First-principles data

Within rev-vdW-DF2, neutral Li in an interstitial position (Li_i) in hexagonal LaCl3 (La-rich case, periodic cell with 24 atoms) (remark: doubtful: it includes the strain energy of another functional's geometry) is found to have an E_form of -0.53 eV.
TiPdGe (P-62m) was studied in optB88-vdW, where its density of states within about 0.2 eV of the Fermi energy equals 0.559 states/eV per atom.
L1₁-ordered PtCu(11-20) surface (film thickness 6.8 Å) was studied in LDA, where its electron work function equals 4.92 eV.
Within r2SCAN, an Au dopant on an Al site (AuAl) (site 6 of 6) in hexagonal IrAl5Cu (P-6m2) (10% Au substitution) is found to have a density of states within about 0.4 eV of the Fermi energy of 0.381 states/eV per atom.